Calculated properties

MgBe12C5N2 (space group R-3m, #166) was studied in an optimally tuned hybrid (PBE-based), where its calculated lowest direct band gap minus fundamental band gap from the optimally tuned hybrid equals 2.14 eV, its tuned short-range exact-exchange mixing parameter equals 27.6 % and its WF spread Ω for the orbital used to tune the hybrid equals 1.89 Å².

Within r²SCAN+rVV10, Be15Se17 (space group Cmm2, #35) is found to have an atomic volume of 17.8 Å^3/atom.